Calculated properties

phosphorus ingress at the stepped (211) face of iridium, from the most stable adsorbed state of P to its most stable absorbed state at depth ≤ 2.15 Å, at 1.4 atoms/nm²; rev-vdW-DF2 (remark: not checked against measurements; the saddle leads to a state with a displaced host atom); overall barrier height excluding zero-point energy 2.87 eV; ZPE correction to the activation energy 0 eV; attempt frequency ν_0 (T = 300 °C) 3e+12 s⁻¹
Mo3Si (trimolybdenum silicide) (space group Pm-3n, cubic), Br interstitial migration; PBEsol on rescaled r²SCAN geometries (remark: not checked against measurements; the small cell strains the interstitial, raising its energy; the small cell strains the saddle, raising its energy); 3D migration energy barrier E_m without zero-point correction 0.11 eV; ZPE-corrected 3D migration barrier (ZPE from r2SCAN) 0.10 eV
TiN(111)/o-Hf0.5Zr0.5O2/TiN(111) heterostructure with extra O at an areal density of 5.6 nm⁻², O atom (bonded to 3 Ti at 2.20 to 2.27 Å and 2 Zr at 2.30 to 2.37 Å; 3.0 Å from the defect's centre; 1.4 Å outside the electrode's outer plane that the polarization points away from) at N on O's site (1.3 Å outside the electrode's outer plane that the polarization points away from) in a stack; r²SCAN ΔSCF (remark: atoms' shifts narrowly missed their lab check; one small model of the interface; the oxide has a head-to-head domain wall; the shift's zero is unsure by a few tenths of an eV); oxygen 1s binding-energy shift relative to the mean line of defect-free orthorhombic Hf0.5Zr0.5O2 atoms 3 to 5.5 Å from the metal -0.39 eV
*CH3NH → *CH2NH + *H on Ni2Al3(10-11) (Al-terminated); harmonic transition-state theory on RPBE//rev-vdW-DF2 (remark: the barrier may be too low, as DFT didn't follow the whole path); log10 k_f(200 °C) in s⁻¹ -0.4; log10 k_f(300 °C) in s⁻¹ 1.9; log10 k_f(400 °C) in s⁻¹ 3.6; log10 k_b (s⁻¹ per site, unit coverages) at 300 °C 2.4
RuSi (space group Pm-3m), W migration by the vacancy mechanism, on Ru's site, paired with a vacancy of Ru; r2SCAN meta-GGA; Bader charge on W at the saddle point -0.09 e; magnetic moment of W at the transition state 0 μ_B; V_rel (saddle point) 3.3 Å3; d_min(W-Si) at the TS 2.37 Å
GaP (gallium phosphide), substitutional Re impurity at the Ga site (Re_Ga); DD-RSH-CAM (remark: spin-orbit coupling matters here, and is left out; less sure for a partly filled d or f shell); ε(+/0) − E_v 0.43 eV; E_c − ε(+/0) 1.88 eV; ε(0/-) − E_v 1.81 eV; E_c − ε(0/-) 0.50 eV
h-boron nitride (space group P63/mmc, hexagonal), H–C complex (H_i–C_N), at the measured lattice, charge -1, spin 1/2, about C3v symmetry, nucleus: N with 3 B at 1.43 to 1.48 Å, 2.3 Å from the atom with the most spin, mean of 3 alike; HSE06 hybrid DFT (remark: this charge is never the stable one); ¹⁴N Fermi contact hyperfine constant 3.64 MHz; ¹⁴N dipolar HFCC A_dip (A∥ = A_iso + 2A_dip) 0.90 MHz; ¹⁴N NQCC -0.39 MHz; η_Q 0.49; spin density integrated over the atom's Voronoi cell 0.018 electrons; atomic s spin population ρ_s (PAW sphere) 0.001 electrons
GaN (gallium nitride), Li–Al complex (Li_i–Al_Ga), charge +1, atom: Li with 3 N at 1.95 to 1.97 Å and 6 Ga at 2.31 to 2.41 Å, part of the defect; PBEsol ΔSCF on r²SCAN geometries (remark: such values missed their lab check, which had only other elements); Li 1s core-level binding energy shift relative to substitutional Li on the Ga site in charge state -2 3.75 eV